[ωB97X-D3(BJ)] gaseous Mg(NCO)2, name: bis(isocyanato)magnesium: net Hirshfeld charge on the Mg atom = 0.89 e, Hirshfeld charge on each isocyanato ligand = -0.45 e
[ωB97X-D3(BJ)] gaseous MgCl(NH2)⁻, doublet, anion of: amidochloromagnesium: net Hirshfeld charge on the Mg atom = -0.02 e, net Hirshfeld charge on the Cl atom = -0.52 e, Hirshfeld charge on the NH2 ligand = -0.46 e, Hirshfeld spin population on the Mg atom = 0.89, Hirshfeld spin population on the Cl atom = 0.05, Hirshfeld-integrated spin density on the amide (NH2) ligand = 0.06
[ωB97X-D3(BJ)] gaseous Mg(iPr-amd)⁺, singlet, cation of: (N,N'-diisopropylacetamidinato)magnesium: net Hirshfeld charge on the Mg atom = 0.97 e, Hirshfeld charge on the N,N'-diisopropylacetamidinato ligand = 0.04 e
[ωB97X-D3(BJ)] gaseous MgCl(OMe)⁻, doublet, anion of: chloro(methoxo)magnesium: net Hirshfeld charge on the Mg atom = 0.06 e, net Hirshfeld charge on the Cl atom = -0.51 e, Hirshfeld partial charge on the methoxido ligand = -0.55 e, Hirshfeld spin population on the Mg atom = 0.91, Hirshfeld spin population on the Cl atom = 0.05, Hirshfeld spin population on the methoxy ligand = 0.04
[ωB97X-D3(BJ)] gaseous MgH(tBu)⁺, doublet, cation of: (tert-butyl)hydridomagnesium: net Hirshfeld charge on the Mg atom = 0.69 e, charge from Hirshfeld population analysis on the lone H bound to the central Mg = -0.17 e, net charge on the tert-butyl ligand from Hirshfeld population analysis = 0.49 e, Hirshfeld spin population on the Mg atom = 0.10, Hirshfeld spin density on the terminal H of the central Mg atom = 0.02, Hirshfeld spin population on the tert-butyl ligand = 0.88
[ωB97X-D3(BJ)] gaseous MgH(OEt)⁺, doublet, cation of: ethoxohydridomagnesium: net Hirshfeld charge on the Mg atom = 0.82 e, charge from Hirshfeld population analysis on the lone H bound to the central Mg = -0.17 e, partial charge of the coordinated ethoxy group in the Hirshfeld scheme = 0.35 e, Hirshfeld spin population on the Mg atom = 0.02, Hirshfeld spin density on the terminal H of the central Mg atom = 0.00, net Hirshfeld spin of the OC2H5 fragment = 0.98
[ωB97X-D3(BJ)] gaseous MgMeCl⁺, doublet, cation of: chloro(methyl)magnesium: net Hirshfeld charge on the Mg atom = 0.92 e, total Hirshfeld charge of the methyl group = 0.33 e, net Hirshfeld charge on the Cl atom = -0.25 e, Hirshfeld spin population on the Mg atom = 0.15, net Hirshfeld spin population (α − β) on Me = 0.81, Hirshfeld spin population on the Cl atom = 0.04
[ωB97X-D3(BJ)] gaseous Mg(allyl)⁻, singlet, anion of: (allyl)magnesium: net Hirshfeld charge on the Mg atom = -0.31 e, Hirshfeld charge on the C3H5 (allyl) ligand = -0.69 e
[ωB97X-D3(BJ)] gaseous MgCl(OSiMe3), name: chloro(trimethylsiloxo)magnesium: net Hirshfeld charge on the Mg atom = 0.78 e, net Hirshfeld charge on the Cl atom = -0.36 e, Hirshfeld charge on the trimethylsiloxo ligand = -0.42 e